Q: What does r²SCAN give for Ba3Fe2O8 (barium iron oxide) [No. 5] (remark: the magnetic order is undecided)?
A: The max. atomic moment is 2.06 Bohr magnetons, the Js is 0.00 T and the FM stabilisation energy against the most favourable competing order is 0.0 meV per magnetic atom.

Q: What does G₀W₀@HSE06 give for chalcopyrite CdGeP2 (start: HSE06)?
A: The min. Eg^dir (G0W0, HSE06 start) is 1.84 eV and the Eg^dir − Eg (HSE06+G0W0) is 0.00 eV.
In experiments on it, the band gap is 1.8 eV (0 K).

Task: estimate the r²SCAN result for ZrB (zirconium boride) [No. 63].
Answer: magnetic moment 0.12 μB per atom

Task: estimate the r2SCAN+rVV10 result for CsLiMn2Sb2 (cesium lithium manganese antimonide) [No. 107].
Answer: FM stabilisation energy against the most favourable competing order -321 meV per magnetic atom